DFT results

Crystal & Symmetry & System & Theory & Remark & Formation energy relative to that of interstitial C next to a vacancy of Al, vacancy on the 2e Al site whose nearest neighbor is Au at 2.59 Å [eV] \\
\hline
AuAl & P21/m & C at a vacancy of Au near Au on Al's site, replacing one 2e Al atom whose nearest neighbor is Au at 2.59 Å, cell with β = 92° & RPBE & not checked against measurements; may depend on the cell's size & -0.72 \\